At the DFT-r2SCAN level, the Mn_{In} defect in zinc-blende InP in F-43m (net charge: -1, number of unpaired electrons: 5) shows a d(Mn–P) for the 4 closest P atoms of 2.46 angstrom and a k_stretch(Mn–P) for the 4 nearest P atoms of 4.3 eV/Å².